Simulation summary

## Cl₈In₂Np (C2/m, No. 12)
HSE06 results
calculated Eg^dir: 2.98 eV

## Cs2WO4 (Pnma)
HSE06 results
calculated Eg^dir: 6.40 eV
calculated band gap in the presence of spin-orbit coupling: 6.40 eV
calculated minimum vertical band gap in the presence of SOC: 6.40 eV

## EuGe₂La₂S₈ (Cc, No. 9)
r2SCAN+rVV10 results
calculated Eg^dir: 0.35 eV

## AlCoCuO₄ (P4₁22, No. 91)
HSE06 results
calculated Eg^dir: 1.77 eV